DFT results

a-SiO2 with a surface OH coverage of 4.1 per nm², tricarbonyl(2,3-dimethylbutadiene)ruthenium adsorbed on a full inhibitor layer of trimethoxy(propyl)silane (bound by Si(nPr)(OMe)3 + H* → SiC5H13O2* + CH4O; 2.8 per nm²), 1.45 nm² cell, gas at 10 Pa by transition-state theory on HSE06-D3(BJ)//r²SCAN+rVV10 (remark: not checked against measurements; one patch of a glass that a learned potential made; the slab has a lower form; with estimated vibrations) → log10 θ_mol,eq (fractional, non-reactive) at 250 °C -9.5
the gas-phase dissociation isoprene → CH2CHC(CH2)2 + H, parent molecule: 2-methyl-1,3-butadiene by r²SCAN-D4//ωB97X-D3(BJ) (remark: not checked against measurements) → bond strength (BDE, 0 K) 3.58 eV
the reaction CN* → C* + N* on Al/Rh-terminated RhAl(110) by harmonic transition-state theory on RPBE//rev-vdW-DF2 → log10 of the forward rate constant in s⁻¹ at 200 °C -17.6, log10 of the forward rate constant in s⁻¹ at 300 °C -12.4, log10 of the forward rate constant in s⁻¹ at 400 °C -8.7, common logarithm of the rate constant of the back reaction in s⁻¹ per site, at 300 °C and unit coverages 5.3
O-site H (H_O) in a low-density amorphous InGaZnO4 model (4.75 g/cm³), charge 0, with H bonded to Ga at 1.66 Å, In at 1.98 Å, and 2.77 Å from the nearest O by r2SCAN meta-GGA (remark: a learned potential made the glass) → QTAIM charge of H -0.47 e